According to r²SCAN, intrinsic part, bands filled at 300 K, Bi2SiO5 (space group Cmc21) has a spin Hall conductivity (r2SCAN) of -2 ħ/e S/cm and a r2SCAN spin Hall conductivity with spin polarization parallel to the spin current of 3 ħ/e S/cm.